First-principles data

| Formula | System | Method | Remark | Optical permittivity along a | Optical permittivity along b | Optical permittivity along c |
|---|---|---|---|---|---|---|
| Sr5Sn4O13 member of the Ruddlesden-Popper homologous series | stress-free, space group Cmc21, the ideal Ruddlesden-Popper cell's axes a ≤ b | PBEsol on r2SCAN+rVV10 geometries | this method missed its lab check | 4.29 | 4.29 | 4.26 |
| perovskite BaZrO3 with 1 Ga for Zr and 1 interstitial H in 8 formula units | lowest arrangement found, stress-free, space group P1, pseudocubic axes a ≤ b ≤ c | DFT (PBEsol) | the same calculation in PBEsol on the r2SCAN+rVV10 structure missed its lab check; its symmetry isn't settled | 4.87 | 4.82 | 4.90 |
| Cd-doped BaTiO3 perovskite (1 Cd replacing Ba per 8 f.u.) | stress-free, space group Amm2, pseudocubic axes a ≤ b ≤ c | DFT (PBEsol) | the same calculation in PBEsol on the r2SCAN+rVV10 structure missed its lab check; functionals give different space groups | 6.43 | 5.91 | 5.91 |
| perovskite BaZrO3 with 1 Bi for Ba and 1 K for Ba in 8 formula units | lowest arrangement found, stress-free, space group Pm, pseudocubic axes a ≤ b ≤ c | DFT-LDA | the same calculation in PBEsol on the r2SCAN+rVV10 structure missed its lab check | 5.03 | 4.94 | 4.95 |
| Sb-substituted TiO2 (rutile phase, 4 Sb replacing Ti, 1 Ti vacancy, 12 f.u. cell) | lowest arrangement found, stress-free, space group Pmm2, the ideal rutile cell's axes a ≤ b | PBEsol on r2SCAN+rVV10 geometries | this method missed its lab check; the rutile cell can't hold a distortion that may lower it | 5.68 | 5.68 | 6.42 |
| perovskite-phase KNbO3 | (110) film at -2% biaxial strain, space group Amm2, pseudocubic axes a ≤ b | DFT (PBEsol) | the same calculation in PBEsol on the r2SCAN+rVV10 structure missed its lab check | 5.41 | 5.41 | 5.99 |
| TiO2 rutile with mixed substitutional and interstitial B doping (3 Ti-site B and 1 B_i per 12 f.u.) | lowest arrangement found, stress-free, space group P1, the ideal rutile cell's axes a ≤ b | DFT-LDA | the same calculation in PBEsol on the r2SCAN+rVV10 structure missed its lab check; the rutile cell is partly reconstructed; the rutile cell can't hold a distortion that may lower it | 5.93 | 5.64 | 6.47 |
| BaTiO3 (perovskite, 8 f.u.) with Y-for-Ti substitution (×1) and interstitial H (×1) | lowest arrangement found, stress-free, space group P1, pseudocubic axes a ≤ b ≤ c | DFT-LDA | the same calculation in PBEsol on the r2SCAN+rVV10 structure missed its lab check | 5.64 | 5.47 | 5.36 |
| a (110) superlattice of perovskite SrTiO3 and SrZrO3 | 1 and 3 cation planes in turn, stress-free, space group P21, pseudocubic axes a ≤ b | PBEsol on r2SCAN+rVV10 geometries | this method missed its lab check | 4.93 | 4.92 | 4.75 |
| halite-structure MgO with 1 Al on the Mg sublattice and 1 N on the O sublattice, 16 formula units per cell | lowest arrangement found, stress-free, space group I4mm, pseudocubic axes a ≤ b ≤ c | DFT-LDA | the same calculation in PBEsol on the r2SCAN+rVV10 structure missed its lab check | 3.25 | 3.23 | 3.23 |
| rock-salt-structured MgO with Mg-site Cd substitution (8 in 16 f.u.) | one quasi-random cell, stress-free, space group P1, pseudocubic axes a ≤ b ≤ c | DFT (PBEsol) | the same calculation in PBEsol on the r2SCAN+rVV10 structure missed its lab check; the gap is narrow, which makes responses unsure | 4.82 | 4.82 | 4.83 |
| rock-salt-structured SrO with Sr-site Be substitution (1 in 16 f.u.) | stress-free, space group R3m, pseudocubic axes a ≤ b ≤ c | PBEsol on r2SCAN+rVV10 geometries | this method missed its lab check | 3.79 | 3.79 | 3.79 |
| rutile TiO2 codoped with 1 Lu_Ti and 1 F_O per 16 f.u. | lowest arrangement found, stress-free, space group Cm, the ideal rutile cell's axes a ≤ b | PBEsol on r2SCAN+rVV10 geometries | this method missed its lab check; the rutile cell can't hold a distortion that may lower it | 6.84 | 6.84 | 8.17 |
| SrHfO3 perovskite with 2 In on Hf sites and 1 oxygen vacancy per 8 f.u. | lowest arrangement found, stress-free, space group Pm, pseudocubic axes a ≤ b ≤ c | DFT (PBEsol) | the same calculation in PBEsol on the r2SCAN+rVV10 structure missed its lab check | 4.29 | 4.50 | 4.50 |
| Sn-doped SrZrO3 perovskite (6 Sn replacing Zr per 8 f.u.) | one quasi-random cell, stress-free, space group P21/m, pseudocubic axes a ≤ b ≤ c | DFT-LDA | the same calculation in PBEsol on the r2SCAN+rVV10 structure missed its lab check | 4.36 | 4.40 | 4.39 |
| TiO2:Ga,Sb (rutile, 1 Ga_Ti + 1 Sb_Ti in 16 f.u.) | lowest arrangement found, stress-free, space group Fmm2, the ideal rutile cell's axes a ≤ b | PBEsol on r2SCAN+rVV10 geometries | this method missed its lab check | 6.85 | 6.85 | 8.17 |
| Si-doped SrZrO3 perovskite (1 Si replacing Zr per 8 f.u.) | stress-free, space group R-3, pseudocubic axes a ≤ b ≤ c | DFT-LDA | the same calculation in PBEsol on the r2SCAN+rVV10 structure missed its lab check | 4.62 | 4.62 | 4.62 |
| (Gd, F) co-doped anatase TiO2 (1 Gd_Ti + 1 F_O in 16 f.u.) | lowest arrangement found, stress-free, space group Pm, the ideal anatase cell's axes a ≤ b | DFT (PBEsol) | the same calculation in PBEsol on the r2SCAN+rVV10 structure missed its lab check; functionals give different space groups | 6.29 | 6.46 | 5.93 |
| rock-salt SrO with 4 Ba for Sr in 16 formula units | one quasi-random cell, stress-free, space group P1, pseudocubic axes a ≤ b ≤ c | DFT (PBEsol) | the same calculation in PBEsol on the r2SCAN+rVV10 structure missed its lab check | 3.99 | 3.99 | 4.00 |
| perovskite (BaZrO3)_8 containing 1 Zr-site Al and 1 O-site F | lowest arrangement found, stress-free, space group P4, pseudocubic axes a ≤ b ≤ c | PBEsol on r2SCAN+rVV10 geometries | this method missed its lab check; its symmetry isn't settled | 4.78 | 4.78 | 4.75 |
| BaZrO3 perovskite with 2 Al on Zr sites and 1 oxygen vacancy per 8 f.u. | lowest arrangement found, stress-free, space group Amm2, pseudocubic axes a ≤ b ≤ c | DFT (PBEsol) | the same calculation in PBEsol on the r2SCAN+rVV10 structure missed its lab check | 4.73 | 4.73 | 4.73 |
| rock-salt MgO with 2 Ti for Mg and 4 Li for Mg in 16 formula units | lowest arrangement found, stress-free, space group C2/m, pseudocubic axes a ≤ b ≤ c | DFT-LDA | the same calculation in PBEsol on the r2SCAN+rVV10 structure missed its lab check | 3.66 | 3.66 | 3.70 |
| Zn-doped SrHfO3 perovskite (1 Zn replacing Sr per 8 f.u.) | stress-free, space group Pm, pseudocubic axes a ≤ b ≤ c | DFT-LDA | the same calculation in PBEsol on the r2SCAN+rVV10 structure missed its lab check | 4.54 | 4.46 | 4.44 |
| Ruddlesden-Popper Sr5Ti4O13 supercell of 2 formula units with 2 Al for Ti and 1 O vacancy | lowest arrangement found, stress-free, space group C2, the ideal Ruddlesden-Popper cell's axes a ≤ b | DFT-LDA | the same calculation in PBEsol on the r2SCAN+rVV10 structure missed its lab check | 5.23 | 5.23 | 5.13 |
| anatase TiO2 supercell of 16 formula units with 1 Zn and 2 Ta substituting for Ti | lowest arrangement found, stress-free, space group P-4m2, the ideal anatase cell's axes a ≤ b | DFT (PBEsol) | the same calculation in PBEsol on the r2SCAN+rVV10 structure missed its lab check | 6.49 | 6.49 | 5.87 |
| perovskite-phase BaTiO3 | (001) film clamped to the lattice of LaNiO3, space group P4mm, pseudocubic axes a ≤ b | PBEsol on r2SCAN+rVV10 geometries | this method missed its lab check | 5.95 | 5.95 | 4.94 |
| BaTiO3 perovskite with 2 Er on Ti sites and 1 oxygen vacancy per 8 f.u. | lowest arrangement found, stress-free, space group P1, pseudocubic axes a ≤ b ≤ c | DFT-LDA | the same calculation in PBEsol on the r2SCAN+rVV10 structure missed its lab check | 5.26 | 5.27 | 5.09 |
| rutile TiO2 with 4 interstitial H and 1 Ti vacancy in 16 formula units | lowest arrangement found, stress-free, space group P1, the ideal rutile cell's axes a ≤ b | PBEsol on r2SCAN+rVV10 geometries | this method missed its lab check; the rutile cell can't hold a distortion that may lower it | 6.79 | 6.78 | 7.91 |
| (In, F) co-doped anatase TiO2 (1 In_Ti + 1 F_O in 16 f.u.) | lowest arrangement found, stress-free, space group Pmm2, the ideal anatase cell's axes a ≤ b | PBEsol on r2SCAN+rVV10 geometries | this method missed its lab check | 6.33 | 6.59 | 6.01 |
| Ba4Ti3O10 member of the Ruddlesden-Popper homologous series | (001) film at -2% biaxial strain, space group I4/mmm, the ideal Ruddlesden-Popper cell's axes a ≤ b | DFT-LDA | the same calculation in PBEsol on the r2SCAN+rVV10 structure missed its lab check | 6.12 | 6.12 | 5.72 |
| perovskite-phase GdScO3 | (111) film at -2% biaxial strain, space group P21/c, pseudocubic axes a ≤ b ≤ c | PBEsol on r2SCAN+rVV10 geometries | this method missed its lab check | 4.67 | 4.95 | 4.95 |